Computed values

(11$\bar{2}$0)-oriented Zn$_3$Ag surface [P$\bar{6}$m2], film thickness 8.6 Å by MACE-MPA-0 (machine-learned potential) -> surface energy σ 0.73 J m-2